Calculated properties

Q: What does HSE06+D3(BJ) give for S replacing O near the interface of amorphous HfO2 on a single WS2 layer (within a-HfO2, 3.0 Å beyond interface 1, first shell of 3 Hf) (remark: one site in one model; one charge is only metastable; includes a wider rearrangement of the stack; this method missed its lab check)?
A: The trap level Et(+1/0) measured from EV of the WS2 monolayer is -0.23 eV, the adiabatic (+1/0) trap level below the monolayer WS2 conduction band is 2.30 eV, the (+1/0) charge transition level above the a-HfO2 VBM is 1.05 eV and the Ec − E(+1/0), amorphous HfO2 is 4.50 eV.